DFT results

| compound | space group | case | functional | remark | IP [eV] |
|---|---|---|---|---|---|
| GeS₂ (1 0 0) surface | Fdd2 | film 6.4 angstroms in thickness | PBEsol | - | 5.59 |
| HfSHBr | - | isolated sheet | PBEsol | doubtful | 6.60 |
| Ag₃Te (101̄0) surface | P6₃/mmc | film 10.7 angstroms in thickness | HSE06 | - | 4.72 |
| PbHfCa₂O₆ (0 1 0) surface | P2₁/c | film 5.8 angstroms in thickness | HISS | - | 7.05 |
| HgTi₂Br₄ (0 1 0) surface | C2/m | film 8.6 angstroms in thickness | MS0 | - | 4.15 |
| HCdOF | - | (010) film, about 11 Å thick (on the ordered crystal's own axes) | HSE06 | - | 7.94 |
| ordered Sn₀.₂₅Si₀.₇₅ (1 0 0) surface | Pmmn | 12.1 Å thick hydrogen-passivated film | r2SCAN+rVV10 | - | 4.78 |
| MoMg₃N₃ (0 0 1) surface | Cmcm | film 4.4 angstroms in thickness | HSE06 | - | 3.15 |
| AuYO₂ (112̄0) surface | R3̄m | film 12.4 angstroms in thickness | HSE06 | - | 5.06 |
| In₂AgSbTe₂ (1 0 0) surface | Cmc2₁ | film 13.7 angstroms in thickness | HSE06 | - | 4.78 |
| Cu₂ThBa₂Se₅ (0 1 0) surface | C2/m | film 4.2 angstroms in thickness | HSEsol | - | 5.19 |
| BiScS₂ (0 1 0) surface | C2/c | film 5.5 angstroms in thickness | PBEsol | - | 4.49 |
| orthorhombic Cu₂BaSe₂ (0 1 0) surface | - | film 8.3 angstroms in thickness | HSE06 | - | 4.30 |
| VPbAsO₆ (112̄0) surface | P312 | film 7.5 angstroms in thickness | HSE06 | - | 7.70 |
| Al6AsSb5 | C2 | (100) surface, 12.9 Å film | PBEsol | - | 4.93 |
| Zn₂MgSe₃ (1 0 0) surface | I4̄m2 | film 4.0 angstroms in thickness | PBEsol | - | 5.97 |
| Ca2PtO4 | Pbam | (100) surface, 8.6 Å film | SCAN+rVV10 | - | 4.37 |
| Cu₂SiSe₃ (1 0 0) surface | Cmc2₁ | film 11.5 angstroms in thickness | PBEsol | - | 4.82 |
| ZnHgCdSe₃ (0 1 0) surface | Cm | film 10.5 angstroms in thickness | SCAN+rVV10 | - | 5.75 |
| monoclinic ScOF | P21/c | (010) surface, 7.7 Å film | r2SCAN | - | 3.98 |
| CsRbCd2P2 | P-3m1 | (11-20) surface, 11.0 Å film | LDA | - | 3.67 |
| Cs2PoI6 | Fm-3m | (111) surface, 6.8 Å film | TM | - | 5.88 |
| Mo2Se3Te | P2/m | sheet, 3 layers | HSE12s | doubtful | 5.56 |
| InCuTe₂ (1 0 0) surface | Pmn2₁ | film 4.4 angstroms in thickness | r2SCAN | - | 4.84 |
| AlCsSe₂ (0 0 1) surface | C2/c | film 11.1 angstroms in thickness | MVS | - | 5.55 |
| Ba₄SbI₅ (1 0 0) surface | C2/m | film 10.1 angstroms in thickness | PBEsol | - | 4.13 |
| PdLa₂O₂ (1 0 0) surface | I4/mmm | film 3.9 angstroms in thickness | AM05 | - | 3.35 |
| Cu₂SiS₃ (0 1 0) surface | Imm2 | film 10.8 angstroms in thickness | HISS | - | 5.71 |
| AlIn₂NP₂ (1 0 0) surface | Imm2 | film 9.4 angstroms in thickness | HSEsol | - | 5.52 |
| RhClI2 | C2/m | sheet, 2 layers | HSE06+D3 | - | 6.46 |
| LiHTe (1 1 0) surface | Pmc2₁ | film 11.2 angstroms in thickness | HSE06 | - | 5.53 |
| In3Ga2P2As3 | Cm | (010) surface, 4.1 Å film | LDA | - | 5.40 |